Calculated properties

1. Hf(HF)NF2* fragmentation step giving HfNF2* + HF* on a HfN(100) slab with an Hf/N mixed termination: rev-vdW-DF2 (remark: a reactant or product has no intact minimum) Hf-F bond length in the transition state (breaking bond) 3.40 Å, absolute value of the transition-state imaginary frequency, frozen slab 65 cm-1, net adsorbate charge at the transition state from Bader analysis -1.18 e, ZPE(TS) − ZPE(reactant state) -0.01 eV